## monoclinic TiPt4Ni3Si8 [Pm], Ru atom occupying a Pt lattice site (site 2 of 4), 1-in-8 replacement
r²SCAN results
ΔE_sub: 0.28 eV

## Pd2Al [Pnma], Pt substituting for Pd (site 2 of 2), 1 in 16
PET-OMAD-S (machine-learned potential) results
ΔE_sub: -0.14 eV

## chalcopyrite zinc tin phosphide [I-42d], Nb atom occupying a Sn lattice site, 1-in-8 replacement
revTPSS results
remark: doubtful: it includes the strain energy of another functional's geometry
ΔE_sub: 1.02 eV

## orthorhombic HfSnO4 [Pmmm], La atom occupying a Hf lattice site (site 2 of 2), 1-in-4 replacement
r²SCAN+rVV10 results
ΔE_sub: 4.75 eV

## RuIr2Si2 [P-3m1], Pd substituting for Ir, 1 in 12
HSE06 results
ΔE_sub: -0.14 eV

## K2NiF4-type Ba2ZrO4, In atom occupying a Zr lattice site, 1-in-5 replacement
r²SCAN results
ΔE_sub: 7.75 eV

## rhombohedral perovskite LaCuO3, Ta atom occupying a Cu lattice site, 1-in-8 replacement
r²SCAN+SOC results
remark: doubtful: it includes the strain energy of another functional's geometry
ΔE_sub: -8.35 eV

## rhombohedral Pd3AuSb8 [R-3], In atom occupying a Sb lattice site (next to 1 Au, 2 Pd and 1 Sb), 1-in-16 replacement
HSE06 results
ΔE_sub: 0.23 eV

## tetragonal ScPd4As2 [P42/mnm], Pb atom occupying an As lattice site, 1-in-8 replacement
HSE06 results
ΔE_sub: 1.11 eV

## monoclinic PdTe2O5 [C2/c], Nb atom occupying a Te lattice site, 1-in-8 replacement
SevenNet-0 (machine-learned potential) results
ΔE_sub: -4.36 eV

## Mo4Co4GeSi3 [C2], Al substituting for Si (site 1 of 2), 1 in 9
MACE-MPA-0 (machine-learned potential) results
ΔE_sub: 0.23 eV

## hexagonal Co2Al5 [P63/mmc], Rh atom occupying a Co lattice site (6-fold site), 1-in-8 replacement
vdW-DF results
remark: doubtful: it includes the strain energy of another functional's geometry
ΔE_sub: -0.61 eV